DFT results

r²SCAN+rVV10 predicts that the reaction [C6H6N]* + HfCp2Me2 → Me* + [C6H6N]Hf(C5H5)2Me (HfCp2Me2 = bis(cyclopentadienyl)dimethylhafnium) at a full inhibitor layer of aniline (bound by aniline + OH* → C6H6N* + H2O; 4.2 per nm²) on non-crystalline HfO2 with 6.7 surface OH groups per square nanometer (slab cell with a surface area of 1.19 nm²) (remark: not checked against measurements; one patch of a glass that a learned potential made) has a transition-state energy (relative to the separated reactants) of 1.71 eV, an activation barrier (from the adsorbed state) of 2.38 eV, a reaction energy (from the separated reactants to the adsorbed products) of -0.54 eV and a reaction energy (from the separated reactants to the separated products) of 0.42 eV.

r²SCAN+rVV10 gives the reaction [C4H9O3P]H* + HfCl4 → [C4H9O3P]HfCl3* + HCl at a full inhibitor layer of butylphosphonic acid (bound by BuPO3H2 + OH* → PC4H10O3* + H2O; 5.4 per nm²), less one molecule per cell, on amorphous Al2O3 with 7.2 OH per nm² (1.11 nm² cell) (remark: not checked against measurements; one patch of a glass that a learned potential made; the reference layer relaxed to a lower form; the slab has a lower form) a transition-state energy (relative to the separated reactants) of -0.18 eV and an activation barrier (from the adsorbed state) of 0.68 eV.

optB88-vdW//r²SCAN+rVV10 predicts that the reaction [CH3O]* + Ru(PhEt)(Et-chd) → [CH3O]Ru(PhEt)* + Et-chd (Ru(PhEt)(Et-chd) = (1-ethyl-1,4-cyclohexadiene)(ethylbenzene)ruthenium) at a full inhibitor layer of trimethoxy(propyl)silane (bound by Si(nPr)(OMe)3 → SiC5H13O2* + CH3O*; 1.7 per nm²), less one molecule per cell, on TiN (100), bare (slab cell with a surface area of 1.78 nm²) (remark: not checked against measurements; a spectator ligand has slipped on or left its metal; from a constrained structure, not a true saddle) has a transition-state energy (relative to the separated reactants) of 1.52 eV and an activation barrier (from the adsorbed state) of 2.86 eV.

rev-vdW-DF2//r²SCAN+rVV10 predicts that the reaction Ru(EtCp)(dmpd) → C14H19Ru* + H* (by C-H scission; Ru(EtCp)(dmpd) = (2,4-dimethylpentadienyl)(ethylcyclopentadienyl)ruthenium) at a full inhibitor layer of 3-hexyne (bound by hexyne → C6H9* + ½ H2; 3.2 per nm²) on clean Ru(0001) surface (slab cell with a surface area of 1.57 nm²) (remark: not checked against measurements) has a transition-state energy (relative to the separated reactants) of 1.81 eV, an activation barrier (from the adsorbed state) of 2.42 eV and a shift of the transition-state energy by the inhibitor (inhibited less uninhibited surface, each at its best site) of 2.97 eV.

r²SCAN+rVV10 predicts that the reaction O-H* + Ru(EtCp)2 → O-Ru(EtCp)* + EtCpH (Ru(EtCp)2 = bis(ethylcyclopentadienyl)ruthenium) at a full inhibitor layer of acetic acid (bound by AcOH + OH* → C2H3O2* + H2O; 3.4 per nm²) on non-crystalline SiO2 with 4.1 surface OH groups per square nanometer (slab cell with a surface area of 1.45 nm²) (remark: not checked against measurements; one patch of a glass that a learned potential made; the slab has a lower form) has a transition-state energy (relative to the separated reactants) of 2.03 eV, an activation barrier (from the adsorbed state) of 2.84 eV, a reaction energy (from the separated reactants to the adsorbed products) of 1.43 eV and a reaction energy (from the separated reactants to the separated products) of 1.93 eV.

r²SCAN+rVV10 predicts that the reaction [C6H5S]* + Ru(tmm)(CO)3 → [C6H5S]Ru(tmm)(CO)2* + CO (Ru(tmm)(CO)3 = tricarbonyl(trimethylenemethane)ruthenium) at a full inhibitor layer of benzenethiol (bound by PhSH → C6H5S* + ½ H2; 5.4 per nm²) on bare Cu(111) (1.48 nm² cell) (remark: not checked against measurements; from a constrained structure, not a true saddle) has a transition-state energy (relative to the separated reactants) of 9.21 eV and an activation barrier (from the adsorbed state) of 9.60 eV.

r²SCAN+rVV10 gives the reaction [C7H5O2]* + Ru(EtCp)2 → EtCp* + [C7H5O2]Ru(EtCp) (Ru(EtCp)2 = bis(ethylcyclopentadienyl)ruthenium) at a full inhibitor layer of benzoic acid (bound by PhCOOH + NH2* → C7H5O2* + NH3; 4.3 per nm²), less one molecule per cell, on amorphous Si3N4 surface with 4.3 NH2 nm⁻² and 4.3 NH nm⁻² (slab cell with a surface area of 1.16 nm²) (remark: not checked against measurements; from a constrained structure, not a true saddle; its edge-sharing tetrahedra may be unusually reactive; one patch of a glass that a learned potential made; the slab has a lower form) a transition-state energy (relative to the separated reactants) of 6.25 eV and an activation barrier (from the adsorbed state) of 7.09 eV.

optB88-vdW//r²SCAN+rVV10 gives the reaction [C6H5N]H* + Hf(NMe2)4 → [C6H5N]Hf(NMe2)3* + HNMe2 (Hf(NMe2)4 = tetrakis(dimethylamido)hafnium) at a full inhibitor layer of aniline (bound by aniline → C6H6N* + ½ H2; 2.6 per nm²) on bare Mo(110) (1.54 nm² cell) (remark: not checked against measurements) a transition-state energy (relative to the separated reactants) of 0.55 eV, an activation barrier (from the adsorbed state) of 1.58 eV, a reaction energy (from the separated reactants to the adsorbed products) of -0.67 eV and a reaction energy (from the separated reactants to the separated products) of -0.36 eV.

r²SCAN+rVV10 gives the reaction Ru(EtCp)2 → C14H17Ru* + H* (by C-H scission; Ru(EtCp)2 = bis(ethylcyclopentadienyl)ruthenium) at a full inhibitor layer of ethanol (bound by EtOH → C2H5O* + ½ H2; 6.7 per nm²), less one molecule per cell, on clean W(110) surface (slab cell with a surface area of 1.48 nm²) (remark: not checked against measurements; the reference layer relaxed to a lower form) a transition-state energy (relative to the separated reactants) of 0.93 eV, an activation barrier (from the adsorbed state) of 1.54 eV, a shift of the transition-state energy by the inhibitor (inhibited less uninhibited surface, each at its best site) of 4.95 eV and a reaction energy (from the separated reactants to the adsorbed products) of 0.13 eV.